Simulation summary

crystal, symmetry, system, method, atomic volume [Å³ per atom]
rhombohedral Zr3C2, No. 166, no spin, r²SCAN, 15.7
monoclinic In4Se3S2, No. 12, -, r2SCAN+rVV10, 25.8
Ta6Ni7, R-3m, -, r²SCAN, 13.6
monoclinic Sr2FeSbO6, No. 12, -, r2SCAN+rVV10, 12.4